Simulation summary

1. magnesium cadmium oxide Mg2Cd3O5 [Imm2]: DD-PBE0 calculated E_gap 2.44 eV
2. magnesium zinc nitride Mg6Zn2N [P4/mmm]: DFT-PBEsol elastic tensor component C33 88.17 GPa, elastic tensor component C44 54.41 GPa, VRH Poisson's ratio 0.212, aggregate compressional wave velocity V_P 6.016 km/s, transverse wave speed c_T in a polycrystalline solid 3.635 km/s, Debye temperature (elastic) 463.2 K